First-principles data

r²SCAN+rVV10 predicts that one Ne atom in low-density amorphous SiO₂ network (closest guest–host pair Ne···O at 2.51 Å, in one cell's bottleneck, bounded by a ring of 8 Si plus 8 O and centred 2.29 Å from the nearest atom of the glass without the guest) (remark: the glass is a bond-switching model) has a hop distance over the barrier of 4.1 Å, a maximum displacement of any glass atom between the initial and final states of the hop of 0.1 Å, an activation energy for that single hop out of the shallower well (coarser computational settings) of 0.23 eV and a hopping barrier for that one jump from its deeper minimum, using coarser settings of 0.25 eV.
r²SCAN+rVV10 gives one CH4 molecule in amorphous hydrogenated silicon nitride (SiN:H) with 20 atomic percent hydrogen (simulation cell Si₄₄N₆₂H₂₆) (at the bottleneck of one simulation cell, in a ring of 6 Si and 6 N, centered 1.77 Å from the nearest atom of the unperturbed glass, shortest contact H–H 1.62 Å) (remark: the glass is a bond-switching model) a hop distance over the barrier of 5.7 Å, a maximum displacement of any glass atom between the initial and final states of the hop of 0.8 Å, an activation energy for that single hop out of the shallower well (coarser computational settings) of 2.05 eV and a hopping barrier for that one jump from its deeper minimum, using coarser settings of 2.29 eV.
r²SCAN+rVV10 gives one N2 molecule in amorphous SiOCN containing 11 atomic percent hydrogen (modeled as Si₄₀O₄₀N₁₈C₁₀H₁₄) (at one cell's bottleneck, in a ring of 9 Si, 2 C, 4 N and 3 O atoms, centred 1.93 Å from the nearest atom of the undisturbed glass, closest contact N to H 2.42 Å) (remark: the glass is a bond-switching model; for the intact gas, which may also react with the glass) a hop distance over the barrier of 8.8 Å, a maximum displacement of any glass atom between the initial and final states of the hop of 0.2 Å, an activation energy for that single hop out of the shallower well (coarser computational settings) of 1.12 eV and a hopping barrier for that one jump from its deeper minimum, using coarser settings of 1.42 eV.
r²SCAN+rVV10 gives one CO molecule in Si₄₆N₃₂C₂₆H₂₈ model of a-SiCN:H at 21 at% H (in the ring of 11 Si, 7 C and 4 N atoms forming one cell's bottleneck, centered 1.87 Å from the closest atom of the undeformed glass, with a closest contact of 2.07 Å between O and H) (remark: the glass is a bond-switching model; for the intact gas, which may also react with the glass) a hop distance over the barrier of 6.1 Å, a maximum displacement of any glass atom between the initial and final states of the hop of 0.1 Å, an activation energy for that single hop out of the shallower well (coarser computational settings) of 0.53 eV and a hopping barrier for that one jump from its deeper minimum, using coarser settings of 0.67 eV.
r²SCAN+rVV10 predicts that one CH4 molecule in low-k organosilicate glass (SiCOH) with a 2:3 CH3:Si ratio (Si₂₇C₁₈O₄₅H₅₄ supercell) (at the limiting aperture of a single model cell, centered 2.17 Å from the closest atom of the undeformed glass, with a nearest contact of 2.23 Å from diffusant H to network H) (remark: the glass is a bond-switching model) has a hop distance over the barrier of 5.6 Å, a maximum displacement of any glass atom between the initial and final states of the hop of 1.3 Å, an activation energy for that single hop out of the shallower well (coarser computational settings) of 0.26 eV and a hopping barrier for that one jump from its deeper minimum, using coarser settings of 0.40 eV.
r²SCAN+rVV10 predicts that one triplet O2 molecule in borophosphosilicate glass (Si₂₈B₆P₄O₇₅, B:P:Si = 3:2:14) (at one cell's bottleneck, in a ring of 7 Si, 1 B, 3 P and 11 O atoms, centred 2.42 Å from the nearest atom of the undisturbed glass, closest contact O to O 2.57 Å) (remark: the glass is a bond-switching model; the search can miss sites where the gas takes an electron or reacts) has a hop distance over the barrier of 4.7 Å, a maximum displacement of any glass atom between the initial and final states of the hop of 0.5 Å, an activation energy for that single hop out of the shallower well (coarser computational settings) of 0.28 eV and a hopping barrier for that one jump from its deeper minimum, using coarser settings of 0.45 eV.
r²SCAN+rVV10 predicts that one He atom in hydrogenated amorphous carbon (a-C:H) with 36% H (modelled as C96H54) (at one cell's bottleneck, in a ring of 26 C atoms, centred 1.47 Å from the nearest atom of the undisturbed glass, closest contact He to H 1.81 Å) (remark: the glass is a bond-switching model) has a hop distance over the barrier of 7.1 Å, a maximum displacement of any glass atom between the initial and final states of the hop of 0.1 Å, an activation energy for that single hop out of the shallower well (coarser computational settings) of 0.50 eV and a hopping barrier for that one jump from its deeper minimum, using coarser settings of 0.57 eV.
r²SCAN+rVV10 gives one Cl2 molecule in phosphosilicate glass with one P to eight Si (modelled as Si32P4O74) (at one cell's bottleneck, centred 1.71 Å from the nearest atom of the undisturbed glass, closest contact Cl to O 2.73 Å) (remark: the glass is a bond-switching model; the gas only turns or shifts at the saddle) a hop distance over the barrier of 0.7 Å, a maximum displacement of any glass atom between the initial and final states of the hop of 2.5 Å, an activation energy for that single hop out of the shallower well (coarser computational settings) of 0.41 eV and a hopping barrier for that one jump from its deeper minimum, using coarser settings of 0.56 eV.
r²SCAN+rVV10 predicts that one Ar atom in amorphous SiBCN containing 8 atomic percent hydrogen (modeled as Si₂₈B₂₄N₅₄C₈H₁₀) (bottleneck in one cell, ring of 3 Si + 4 B + 1 C + 6 N, center 1.37 Å from the closest atom of the pristine glass, closest contact d(Ar–H) = 2.17 Å) (remark: the glass is a bond-switching model) has a hop distance over the barrier of 11 Å, a maximum displacement of any glass atom between the initial and final states of the hop of 0.0 Å, an activation energy for that single hop out of the shallower well (coarser computational settings) of 2.75 eV and a hopping barrier for that one jump from its deeper minimum, using coarser settings of 2.76 eV.
r²SCAN+rVV10 gives one Ne atom in OSG (SiCOH) with one methyl group per Si atom (modeled as Si₂₂C₂₂O₃₃H₆₆) (at one supercell's bottleneck, with a closest Ne–H contact of 2.37 Å and its centre 1.44 Å from the nearest atom of the empty host) (remark: the glass is a bond-switching model) a hop distance over the barrier of 4.0 Å, a maximum displacement of any glass atom between the initial and final states of the hop of 1.1 Å, an activation energy for that single hop out of the shallower well (coarser computational settings) of 0.12 eV and a hopping barrier for that one jump from its deeper minimum, using coarser settings of 0.24 eV.
r²SCAN+rVV10 gives one N2 molecule in non-crystalline Si₄O₅N₂ (diffusion bottleneck of a single cell, ring with 7 Si, 3 N and 4 O, center 2.18 Å from the nearest atom of the guest-free host, shortest contact d(N–O) = 2.36 Å) (remark: a learned potential made the glass) a hop distance over the barrier of 7.3 Å, a maximum displacement of any glass atom between the initial and final states of the hop of 0.2 Å, an activation energy for that single hop out of the shallower well (coarser computational settings) of 1.77 eV and a hopping barrier for that one jump from its deeper minimum, using coarser settings of 2.32 eV.